{"compound": "second intermediate in the aqueous cleavage of the Si-N bond of Si(OSi(OH)3)(OH)2-NHSiH3 (a cluster model of nitride with silica on it) by water (helped by NH3)", "system": "3 further explicit waters, etchant at 1 mol/L, associative path; at this point: adduct", "method": "ωB97M-V/SMD//B3LYP-D4", "WBI(Si–N_leaving)": 0.35, "IAO charge on the central Si atom [e]": 1.86, "q_IAO(leaving N) [e]": -0.93}
{"compound": "GaN", "system": "Pb-for-Ga substitution, defect charge of -1", "method": "r2SCAN", "remark": "such values missed their lab check, which had only other elements", "initial-state Ga 2p BE shift vs. the perfect crystal (avg. of 8 atoms, 3.2 Å from defect center) [eV]": -0.41, "initial-state Ga 2p BE shift vs. the perfect crystal (avg. of 3 atoms, 3.3 Å from defect center) [eV]": -0.43}
{"compound": "interstitial Au in amorphous Ni55W45", "system": "initially placed in the largest voids and relaxed, averaged over sites", "method": "r2SCAN", "remark": "a learned potential made the glass", "Bader charge of Au at its equilibrium site [e]": -0.86, "volume of the Bader basin of Au at its resting site [Å^3]": 18.0, "local magnetic moment of Au in the relaxed position [Bohr magnetons]": 0, "nearest-neighbour distance from Au at its equilibrium position [Å]": 2.54}
{"compound": "tungstenite (WS2)", "space_group": "No. 194", "system": "H interstitial, spin-polarized, total moment 1 μB at charge state 0 and 0 μB at charge state -1", "method": "DD-r2SCAN", "remark": "such values missed their lab check", "vertical transition energy for radiative electron capture, initial charge state 0 [eV]": 0.23, "vertical photoionization energy for electron emission from charge state -1 [eV]": 0.45, "vertical emission energy for radiative capture of a hole by the defect in charge state -1 [eV]": 1.06, "vertical photoionization energy for hole emission from charge state 0 [eV]": 1.28}